DFT results

r²SCAN with HSE06 band edges gives an Ag_Ti center in cubic strontium titanium oxide a max. stable charge state q of 1 e and a lower end of the stable charge-state range of -3 e.
ωB97M-V/SMD//B3LYP-D4 predicts that the aqueous cleavage of the Ge-H bond of Ge(GeH3)3-H (a cluster model of germanium) by F⁻ with NH4⁺ (reactants plus 3 explicit H2O, preformed etchant complex conc. 1 M, direct non-adduct route) (remark: this method missed its lab check; ωB97M-V's barriers for Ge and SiGe are far above those from measured etch rates) has a gas-phase electronic contribution to the activation free energy at 25 °C of 104.5 kJ mol⁻¹, a continuum solvation component of the Gibbs free energy barrier at 25 °C of 0.2 kJ mol⁻¹, a contribution of the zero-point energy change to the free energy of activation at 25 °C of -5.9 kJ mol⁻¹, a thermal enthalpy contribution to ΔG‡ at 25 °C of 3.6 kJ mol⁻¹ and an entropy term (-TΔS) of the free energy barrier at 25 °C of 47.6 kJ mol⁻¹.
PBEsol ΔSCF on HSE06 geometries predicts that an O atom (bonded to 2 Al at 1.76 to 1.78 Å and 1 Ga at 2.22 Å; 4.6 Å from the defect's centre; 1.0 Å into the amorphous Al2O3 from the interface) at an O vacancy (charge 0; 0.8 Å into the β-Ga2O3 from the interface) in a stack of a-Al2O3/(-201) β-Ga2O3 heterostructure (remark: atoms' shifts narrowly missed their lab check; one small model of the interface; the glass has partly ordered) has a ΔEB(O 1s) relative to the same atom in the defect-free system of 0.02 eV, a contribution of initial-state effects to the oxygen 1s XPS shift compared with the same atom without the defect of -0.02 eV and an O 1s ΔBE, final-state part (with defect minus without, same atom) of 0.04 eV.
r²SCAN+rVV10 predicts that lone scandium adatom on suspended monolayer graphene with a subnanometre one-ring pore (six C atoms removed) whose 6 edge atoms are each capped by one fluorine atom (transition-state structure for through-plane migration across the sheet) has a structural deformation energy of the sheet of 2.51 eV.
r²SCAN on HSE06 geometries gives a Nb_Si center in 4H-silicon carbide (space group P63mc, No. 186) (4H polytype, charge -1, spin 1, on the quasi-cubic site of Si, about C3v symmetry, nucleus: Nb with 5 C at 2.08 to 2.78 Å, part of the defect and with the most spin) (remark: transition-metal guests' couplings missed their lab check; much of the isotropic part may be the PAW potential's error; the PAW potential put a test molecule's isotropic part far off; the orbital term is left out, and may be large; in a test radical the isotropic part was over 25% off the all-electron value) an A_iso(⁹³Nb) of -151 MHz.
r2SCAN meta-GGA predicts that one helium atom introduced into the amorphous Ta2N structure (one simulation box, energy maximum along the lowest-barrier percolating route, surrounded by Ta at 1.90, 2.00 and 2.30 Å) (remark: a learned potential made the glass) has a He Bader charge of -0.15 e, an approximate volume change per added He atom of 7.8 Å^3 and a greatest distance moved by a host atom (one of the tantalum atoms) of 0.26 Å.
r2SCAN meta-GGA predicts that an O atom (neighbours Ga at 1.88 Å (which has 5 O), Ga at 1.89 Å (4 O), Ga at 1.95 Å (4 O); 2.91 Å from the defect) at an O vacancy (charge 0; the missing O was bonded to 3 Ga; nearest metals Ga at 2.1 Å, Ga at 2.1 Å, Ga at 2.3 Å, Ga at 3.0 Å and Ga at 3.2 Å) in amorphous Ga2O3 (remark: not checked against measurements; a learned potential made the glass; with the core hole its sign may differ) has an O 1s binding energy shift without final-state effects, relative to the O average in the defect-free film of 0.66 eV and a defect-induced initial-state shift in the O 1s binding energy of the same atom of -0.64 eV.
r²SCAN+rVV10 predicts that antipolar orthorhombic (Pbca) ZrO2 with Gd on 12.5% of the cation sites and compensating vacancies on 3.12% of the O sites (clamped to the polar phase's (001) plane at +2% biaxial strain, in its own lowest orientation, one quasi-random Zr28Gd4O62 cell) has an average Bader charge per Gd atom of 2.21 e, an average Bader charge per Zr atom of 2.68 e and an average Bader charge per O atom of -1.35 e.
ωB97M-V//ωB97X-D3(BJ) predicts that the gas-phase protonolysis CpIn + PH3 → In(PH2) + CpH (remark: this method missed its lab check on activation energies) has a ΔH‡(298 K) relative to separated reactants on the singlet surface of 142.2 kJ mol⁻¹.
RPBE//rev-vdW-DF2 gives the surface reaction Rh(cyclo[CCHCHCHCH])(CH2CHCHCH2)_ads → Rh(CH2CHCHCH2)_ads + cyclo[CCHCHCHCH]_ads on Rh(100) (remark: an adsorbate's ring lies on the surface, and has nearly left its metal) a barrier height from the adsorbed reactant to the transition state of 0.79 eV.
r²SCAN+rVV10 predicts that the reaction Sn-O + NH3 → Sn-NH2 + H-O of one molecule with one Sn-O bond in amorphous phase of ZnSnO3 (one typical reaction site, bond length 2.03 Å, first shell of the attacked Sn: 6 O, of the leaving O: 1 Zn and 2 Sn at 106° and 128° to the bond) (remark: this method missed its lab check on reaction energies; a learned potential made the glass; other bonds change too; the search is unsure in glasses with a metal; the energy may include a settling of the glass) has an overall reaction energy from the free gas molecule and guest-free glass to the product (negative if downhill) of 2.03 eV.
HSE06 hybrid DFT gives a Ta_i center in α-aluminium oxide (space group R-3c, No. 167) (total spin moment of 2 μB in the +1 charge state and 1 μB in the 0 charge state) a generalized coordinate change ΔQ, charge states +1/0 of 4.61 amu^½ Å and a largest single-atom relaxation between charge states +1 and 0 of 0.55 Å.